1. MgZnO2 (Pmc21) with Ga on 12.5% of the Zn sites (2.6×10²¹ cm⁻³), ordered alloy, periodic array of neutral dopants, at the undoped r2SCAN lattice, no spin-orbit coupling: TASK on r²SCAN geometries (remark: the same calculation in HSE06 missed its lab check) Fermi energy referenced to the VBM 5.036 eV, blue shift of the absorption edge 1.284 eV, electron optical effective mass 0.600 m₀, Drude plasma frequency 2.47 eV
2. F-43m InSb host with silicon incorporated at 6.25% of the indium lattice positions (9.0×10²⁰ cm⁻³), neutral dopants in a periodic supercell, lattice constants fixed at the undoped r2SCAN+rVV10 values, without SOC: HSE06 on r²SCAN geometries (remark: this method missed its lab check; the Fermi level is uncertain; the sampled k-points may miss some valleys) Fermi energy referenced to the VBM 1.252 eV, blue shift of the absorption edge 1.035 eV
3. InGaZnO₄ (R3m) doped with tungsten to 7.7×10²⁰ atoms/cm³ (6.25% of the gallium sites), layered crystal, Ga and Zn never sharing a layer, neutral dopant supercell, cell not relaxed after doping (undoped r2SCAN lattice), 3m site, no spin-orbit: LAK on r²SCAN geometries (remark: the same calculation in HSE06 missed its lab check; another form is close in energy, and other methods may prefer it) Fermi energy referenced to the VBM 2.971 eV, blue shift of the absorption edge 0.997 eV, electron optical effective mass 0.401 m₀, Drude plasma frequency 1.62 eV
4. 3C-SiC:Se (F-43m, [Se] = 1.5×10²¹ cm⁻³, 3.12% of Si sites), non-SOC calculation, ordered array of charge-neutral dopants, undoped r2SCAN cell parameters, dopant point group -43m: r2SCAN (remark: the same calculation in HSE06 missed its lab check; another form is close in energy, and other methods may prefer it; the Fermi level is uncertain) Fermi energy referenced to the VBM 2.477 eV
5. wz-CdS (P6_3mc) with I substituting on 6.25% of the S sites, 1.2×10²¹ cm⁻³, neutral dopants in a periodic supercell, lattice constants fixed at the undoped r2SCAN+rVV10 values, without SOC: LAK on r²SCAN geometries (remark: the same calculation in HSE06 missed its lab check) Fermi energy referenced to the VBM 3.242 eV, blue shift of the absorption edge 1.475 eV, electron optical effective mass 0.522 m₀, Drude plasma frequency 1.82 eV
6. cubic SrTiO₃ (Pm-3m) with La at 6.25% of the Sr positions and a dopant density of 1.0 × 10²¹ /cm³, regularly spaced neutral dopants, constrained to the pristine r2SCAN cell, no SO coupling: r2SCAN (remark: the same calculation in HSE06 missed its lab check; forms that distort the whole host were lower) Fermi energy referenced to the VBM 2.546 eV, electron optical effective mass 0.750 m₀, Drude plasma frequency 1.39 eV
7. ZnO (P63mc) with H on 1.39% of the O sites (5.9×10²⁰ cm⁻³), periodic array of neutral dopants, at the undoped r2SCAN lattice, no spin-orbit coupling: LAK on r²SCAN geometries (remark: the same calculation in HSE06 missed its lab check) Fermi energy referenced to the VBM 2.324 eV, blue shift of the absorption edge 0.949 eV, electron optical effective mass 0.429 m₀, Drude plasma frequency 1.37 eV
8. In2O3 (Ia-3) with Zr on 1.56% of the In sites (4.8×10²⁰ cm⁻³), periodic array of neutral dopants, site beside 6 O, at the undoped r2SCAN lattice, site symmetry 2, no spin-orbit coupling: r2SCAN (remark: the same calculation in HSE06 missed its lab check; another form is close in energy, and other methods may prefer it) Fermi energy referenced to the VBM 2.519 eV, blue shift of the absorption edge 0.881 eV, electron optical effective mass 0.334 m₀, Drude plasma frequency 1.40 eV
9. germanium-doped α-Ga₂O₃ (R-3c), 6.25% Ga-site substitution, 2.6×10²¹ cm⁻³, regularly spaced neutral dopants, constrained to the pristine r2SCAN cell, no SO coupling: LAK on r²SCAN geometries (remark: the same calculation in HSE06 missed its lab check) Fermi energy referenced to the VBM 5.370 eV, electron optical effective mass 0.535 m₀, Drude plasma frequency 2.58 eV